First-principles data

Zr at the Σ13 (320)[001] symmetric tilt grain boundary in fcc Cu, one solute atom per 0.69 nm² by GGA-PBEsol (remark: the same calculation in r2SCAN missed its lab check) → segregation energy from a substitutional site in bulk Cu (negative if bound) (most stable site) -1.28 eV